Computed values

crystal & space group & system & method & remark & result \\
\hline
Ti2Pd2Ag & - & (100) film, about 15 Å thick (on the ordered crystal's own axes) & PBEsol+DMFT & - & largest lasting moment of a d shell in the paramagnet 0.753 μB; largest instantaneous moment of a d shell 1.805 μB; mass enhancement of the quasiparticles 1.370 \\
tetragonal MnFeSi₄ & P4/mmm & Ge_Si center (next to 4 Mn and 1 Si), 1/36 substitution & PBEsol+DMFT & - & largest lasting moment of a d shell in the paramagnet 0.606 μB; largest instantaneous moment of a d shell 1.868 μB \\
Mn2IrCo2PtAl2 & P-4m2 & Ru substituting for Co (site 1 of 2), 1 in 8 & PBEsol+DMFT & - & largest lasting moment of a d shell in the paramagnet 3.591 μB; largest instantaneous moment of a d shell 3.748 μB \\
tetragonal Sc₂TiMnSi₂ & P4̄m2 & - & PBEsol+DMFT & - & largest lasting moment of a d shell in the paramagnet 1.566 μB; largest instantaneous moment of a d shell 2.514 μB \\
monoclinic Co₆NiSi₇ & C2/m & neutral V_Co center (site 1 of 3), 28-atom host supercell & PBEsol+DMFT & - & largest lasting moment of a d shell in the paramagnet 0.306 μB; largest instantaneous moment of a d shell 1.319 μB \\
1T-VTe2 & P-3m1 & - & PBEsol+DMFT & - & largest lasting moment of a d shell in the paramagnet 1.090 μB; largest instantaneous moment of a d shell 2.156 μB \\
tetragonal FeWO₄Cl & P4/nmm & neutral Clᵢ center, 28-atom host supercell & PBEsol+DMFT & not the ground state & largest lasting moment of a d shell in the paramagnet 4.721 μB; largest instantaneous moment of a d shell 4.749 μB \\
monoclinic HfMoPt₄Si₆ & Pm & neutral V_Pt center (site 1 of 4), 24-atom host supercell & PBEsol+DMFT & - & largest lasting moment of a d shell in the paramagnet 0.034 μB; largest instantaneous moment of a d shell 1.694 μB \\